Simulation summary

[PBEsol] Fe2Ga3 in P-3m1: shear modulus μ = 61 GPa, Young's modulus = 158 GPa
[r2SCAN] NiIn7V8O32 in C2/m, #12: shear modulus μ = 42 GPa, Young's modulus = 110 GPa
[r2SCAN+D4] Li2TeO4 in P4_122, #91: shear modulus μ = 47 GPa, Young's modulus = 118 GPa
[r2SCAN] Ca2Cu2Sn3 in Cmcm, #63: shear modulus μ = 37 GPa, Young's modulus = 93 GPa
[PBEsol] CaTi2O5 in Pmmn, #59: shear modulus μ = 44 GPa, Young's modulus = 108 GPa
[r2SCAN] Na5GeAs3 in P21/c: shear modulus μ = 16 GPa, Young's modulus = 41 GPa
[r2SCAN] Ba2InO3F in P4/nmm, #129: shear modulus μ = 38 GPa, Young's modulus = 100 GPa
[r2SCAN+rVV10] Ba4Nb2WO12 in R3m, #160: shear modulus μ = 67 GPa, Young's modulus = 170 GPa
[r2SCAN] CaBi4O9 in Cmc2_1, #36: shear modulus μ = 54 GPa, Young's modulus = 128 GPa
[r2SCAN+rVV10] KYHgSe3 in Cmcm, #63: shear modulus μ = 16 GPa, Young's modulus = 41 GPa
[r2SCAN] AgAu in R-3m: shear modulus μ = 27 GPa, Young's modulus = 75 GPa
[r2SCAN] Zr7Co3 in P63mc: shear modulus μ = 32 GPa, Young's modulus = 89 GPa